Simulation summary

We ran r2SCAN on Ca1 In1 (I4/mmm) and found that its volume is 28.1 Å^3/atom.
When Os1 Pb1 Sc2 (P4/mmm) is calculated with r2SCAN, the volume is 20.8 Å^3/atom.
When Cd1 Ge1 Se4 Tl2 (I-42m) is calculated with r2SCAN+rVV10, the volume is 26.9 Å^3/atom.
We ran r2SCAN on Pd2 Te1 (Pnma) and found that its volume is 19.0 Å^3/atom.